When TaWN2 (space group Imm2) is calculated with LDA, the near-Fermi-level density of states (DOS, window half-width ≈ 0.4 eV) is 0.371 states/eV per atom.
We ran PBE on PtPd2NiSi2Ge2 (space group Pm) and found that its near-Fermi-level density of states (DOS, window half-width ≈ 0.4 eV) is 0.282 states/eV per atom.
When neutral interstitial Nb in Nb2W2S7Se (space group P3m1) (36-atom simulation cell) is calculated with PBE+D3(BJ) (remark: doubtful: the average over energy may be far from the value at the Fermi level itself, and can even change the other way), the near-Fermi-level density of states (DOS, window half-width ≈ 0.4 eV) is 0.527 states/eV per atom.
We ran PBEsol on Ti substituting for Ca in Ca-Pd compound CaPd5 (space group P6/mmm) (biaxial ε_∥ = +1.6% on (0001), doping level 1/6) and found that its near-Fermi-level density of states (DOS, window half-width ≈ 0.4 eV) is 0.883 states/eV per atom.
We ran PBEsol on Cl substituting for O (next to 4 Be) in Be3CuO4 (beryllium copper oxide) (space group Amm2) (on 1 of 16 sublattice sites) (remark: doubtful) and found that its near-Fermi-level density of states (DOS, window half-width ≈ 0.4 eV) is 0.334 states/eV per atom.
When LaSc7 (space group P-6m2) is calculated with r2SCAN, the near-Fermi-level density of states (DOS, window half-width ≈ 0.4 eV) is 1.584 states/eV per atom and the max. Γ phonon freq. (computed cell) is 207.0 cm-1.
We ran PBE on a neutral S vacancy in Li2CuS2 (space group P-4m2) (under -1.5% of biaxial strain in the (001) plane (on the ordered crystal's own axes), 30-atom cell) and found that its near-Fermi-level density of states (DOS, window half-width ≈ 0.4 eV) is 0.431 states/eV per atom.
We ran LDA on Pt substituting for Cu in θ-CuGa2 (on 1 of 8 sublattice sites) and found that its near-Fermi-level density of states (DOS, window half-width ≈ 0.4 eV) is 0.259 states/eV per atom.
When a neutral Pt vacancy in SrPtAs (space group P63/mmc) (24-atom cell) is calculated with r2SCAN (remark: doubtful), the near-Fermi-level density of states (DOS, window half-width ≈ 0.4 eV) is 0.495 states/eV per atom.
When Au substituting for Ag (next to 9 Ag and 3 In) in Ag-In compound Ag3In (space group P-6m2) (x_Au = 16.7%) is calculated with PBEsol (remark: doubtful), the near-Fermi-level density of states (DOS, window half-width ≈ 0.4 eV) is 0.295 states/eV per atom.
When CsCl-type MgAu is calculated with WC, the near-Fermi-level density of states (DOS, window half-width ≈ 0.4 eV) is 0.276 states/eV per atom.
We ran PBE on Bi substituting for Si in EuGe2-type CaSi2 (space group P-3m1) (1 in 18) and found that its near-Fermi-level density of states (DOS, window half-width ≈ 0.4 eV) is 0.227 states/eV per atom.